At the r²SCAN level, the 193Ir Mössbauer spectrum of Y3Mg3IrCuGa (P-6) shows an Ir quadrupole splitting of 4.40 mm/s, an electric field gradient Vzz at Ir of 28.6 ×10²¹ V/m² and an asymmetry parameter of the electric field gradient at Ir of 0.00.
According to r²SCAN, 197Au Mössbauer spectroscopy of PtAuSn6 intermetallic (#12) has an Au quadrupole splitting of 0.71 mm/s, an electric field gradient Vzz at Au of 6.62 ×10²¹ V/m² and an asymmetry parameter of the electric field gradient at Au of 0.26.
According to r²SCAN, 193Ir Mössbauer spectroscopy of BaIrIn4 intermetallic (#51) has an Ir quadrupole splitting of -0.35 mm/s, an electric field gradient Vzz at Ir of -2.03 ×10²¹ V/m² and an asymmetry parameter of the electric field gradient at Ir of 0.86.
According to r²SCAN, 193Ir Mössbauer spectroscopy of IrYBN (#129) has an Ir quadrupole splitting of 6.82 mm/s, an electric field gradient Vzz at Ir of 44.2 ×10²¹ V/m² and an asymmetry parameter of the electric field gradient at Ir of 0.00.
At the r2SCAN+rVV10 level, 197Au Mössbauer spectroscopy of calcium gold fluoride CaAu2F12 (#5) shows an Au quadrupole splitting of -0.38 mm/s, an electric field gradient Vzz at Au of -3.55 ×10²¹ V/m² and an asymmetry parameter of the electric field gradient at Au of 0.09.
At the r²SCAN level, 197Au Mössbauer spectroscopy of Ta2RhAu intermetallic (#99) shows an Au quadrupole splitting of -1.17 mm/s, an electric field gradient Vzz at Au of -11.0 ×10²¹ V/m² and an asymmetry parameter of the electric field gradient at Au of 0.00.
According to r²SCAN, 193Ir Mössbauer spectroscopy of YIrZn intermetallic (#62) has an Ir quadrupole splitting of 2.66 mm/s, an electric field gradient Vzz at Ir of 15.4 ×10²¹ V/m² and an asymmetry parameter of the electric field gradient at Ir of 0.87.
At the r²SCAN level, 197Au Mössbauer spectroscopy of gold indium antimonide Au2InSb (#166) shows an Au quadrupole splitting of 0.38 mm/s, an electric field gradient Vzz at Au of 3.62 ×10²¹ V/m² and an asymmetry parameter of the electric field gradient at Au of 0.00.
According to r²SCAN, 193Ir Mössbauer spectroscopy of Sc5IrPd4 intermetallic (#123) has an Ir quadrupole splitting of -0.19 mm/s.
At the r²SCAN level, 197Au Mössbauer spectroscopy of Mg2Pd5Au intermetallic (#139) shows an Au quadrupole splitting of -1.48 mm/s, an electric field gradient Vzz at Au of -13.9 ×10²¹ V/m² and an asymmetry parameter of the electric field gradient at Au of 0.00.
At the r²SCAN level, 193Ir Mössbauer spectroscopy of copper neptunium iridium oxide Cu2NpIrO8 (#65) shows an Ir quadrupole splitting of 1.23 mm/s, an electric field gradient Vzz at Ir of 7.42 ×10²¹ V/m² and an asymmetry parameter of the electric field gradient at Ir of 0.68.
At the r²SCAN level, 197Au Mössbauer spectroscopy of copper gold germanide CuAuGe (#129) shows an Au quadrupole splitting of -0.86 mm/s, an electric field gradient Vzz at Au of -8.10 ×10²¹ V/m² and an asymmetry parameter of the electric field gradient at Au of 0.00.
According to r²SCAN, the 193Ir Mössbauer spectrum of RuIrPd2 (R3m) has an Ir quadrupole splitting of 1.03 mm/s, an electric field gradient Vzz at Ir of 6.65 ×10²¹ V/m² and an asymmetry parameter of the electric field gradient at Ir of 0.00.
At the r²SCAN level, 193Ir Mössbauer spectroscopy of Mg4IrAu2 intermetallic (#166) shows an Ir quadrupole splitting of -0.60 mm/s, an electric field gradient Vzz at Ir of -3.89 ×10²¹ V/m² and an asymmetry parameter of the electric field gradient at Ir of 0.00.
At the r²SCAN level, 197Au Mössbauer spectroscopy of Hf3PtAu2Zn3 intermetallic (#189) shows an Au quadrupole splitting of 2.66 mm/s, an electric field gradient Vzz at Au of 25.1 ×10²¹ V/m² and an asymmetry parameter of the electric field gradient at Au of 0.00.
According to r²SCAN, 193Ir Mössbauer spectroscopy of Mg6IrZn12 intermetallic (#148) has an Ir quadrupole splitting of -1.39 mm/s, an electric field gradient Vzz at Ir of -9.03 ×10²¹ V/m² and an asymmetry parameter of the electric field gradient at Ir of 0.00.
According to r2SCAN+rVV10, 197Au Mössbauer spectroscopy of strontium gold sulfide SrAu2S2 (#141) has an Au quadrupole splitting of -5.23 mm/s, an electric field gradient Vzz at Au of -48.4 ×10²¹ V/m² and an asymmetry parameter of the electric field gradient at Au of 0.34.
At the r²SCAN level, 197Au Mössbauer spectroscopy of ScTiAu4Ga2 intermetallic (#123) shows an Au quadrupole splitting of 0.13 mm/s, an electric field gradient Vzz at Au of 1.06 ×10²¹ V/m² and an asymmetry parameter of the electric field gradient at Au of 0.99.
At the r2SCAN+rVV10 level, 197Au Mössbauer spectroscopy of AuSbSe (#15) shows an Au quadrupole splitting of 2.95 mm/s, an electric field gradient Vzz at Au of 26.8 ×10²¹ V/m² and an asymmetry parameter of the electric field gradient at Au of 0.47.
At the r²SCAN level, the 193Ir Mössbauer spectrum of La4IrPt2 (C2/m) shows an Ir quadrupole splitting of -2.00 mm/s, an electric field gradient Vzz at Ir of -11.9 ×10²¹ V/m² and an asymmetry parameter of the electric field gradient at Ir of 0.77.
At the r2SCAN+rVV10 level, 197Au Mössbauer spectroscopy of barium gold phosphide Ba8AuP5 (#82) shows an Au quadrupole splitting of 0.03 mm/s, an electric field gradient Vzz at Au of 0.33 ×10²¹ V/m² and an asymmetry parameter of the electric field gradient at Au of 0.00.
At the r²SCAN level, the 193Ir Mössbauer spectrum of Ba6IrF (R-3) shows an Ir quadrupole splitting of -0.04 mm/s, an electric field gradient Vzz at Ir of -0.23 ×10²¹ V/m² and an asymmetry parameter of the electric field gradient at Ir of 0.00.
At the r²SCAN level, 193Ir Mössbauer spectroscopy of Ir2Cu3Zn3 intermetallic (#47) shows an Ir quadrupole splitting of 0.54 mm/s, an electric field gradient Vzz at Ir of 3.41 ×10²¹ V/m² and an asymmetry parameter of the electric field gradient at Ir of 0.32.
According to r²SCAN, the 197Au Mössbauer spectrum of AuSn2P (R-3m) has an Au quadrupole splitting of -1.26 mm/s, an electric field gradient Vzz at Au of -11.9 ×10²¹ V/m² and an asymmetry parameter of the electric field gradient at Au of 0.00.